Computed values

## BiZnO₃ (P-1)
r2SCAN meta-GGA results
hole effective mass along a direction 18° from [1−10]: 1.6 m_0
hole effective mass along a direction 20° from [110]: 2.2 m_0
hole effective mass along a direction 8° from [10−1]: 4.5 m_0

## Sc₆Ni₂Zn (Immm)
r2SCAN meta-GGA results
net magnetic moment μ: 0.00 μB per atom